{"formula": "Al7BN8", "sg": "Cm, #8", "case": "K dopant on a B site, atomically ordered alloy", "xc": "r²SCAN with HSE06 band edges + a polaron self-interaction correction", "remark": "not converged with the cell's size", "ZPL (e⁻ capture at q = -1) [eV]": 3.32, "Franck–Condon shift for electron capture at charge -1 [eV]": 0.78, "average phonon energy for electron capture in charge state -1 [meV]": 82, "lower-bound Huang-Rhys factor for capture of an electron by the defect with charge -1": 9.5, "classical barrier for nonradiative electron capture in the -1 charge state [eV]": 2.06, "emission linewidth at 300 K for electron capture by the -1 charge state [eV]": 0.62}
{"formula": "amorphous In-Zn oxide (In:Zn = 1:2)", "case": "In atom (bonded to 6 O; 3.54 Å from the defect) at an O vacancy with two H 4.3 Å away (charge 0; as two H on metals; the missing O was bonded to 4 In; the metals nearest to the vacant site are In at 2.2 Å, In at 2.7 Å, In at 2.7 Å, In at 2.9 Å and Zn at 3.0 Å)", "xc": "HSE06 on r²SCAN geometries", "remark": "such values missed their lab check, which had only other elements; a learned potential made the glass; includes a lasting rearrangement of the glass", "¹¹⁵In C_Q [MHz]": -131}
{"formula": "CoSi", "sg": "P2_13, #198", "case": "N atoms dispersed at random in the lattice interstices, 3.1 per 100 host sites, ferromagnetic initial configuration", "xc": "r²SCAN on PBEsol geometries", "remark": "this functional tends to overestimate metals' moments", "magnetic moment magnitude averaged over atoms [Bohr magnetons]": 0.03, "max. abs. site magnetic moment [Bohr magnetons]": 0.85}
{"formula": "amorphous 10:1:1 indium-gallium-zinc oxide", "case": "In atom (bonded to 6 O at 2.10 to 2.33 Å), defect-free quenched configuration #6", "xc": "LAK on r²SCAN geometries", "remark": "such values missed their lab check, which had only other elements; a learned potential made the glass", "¹¹⁵In C_Q [MHz]": -228}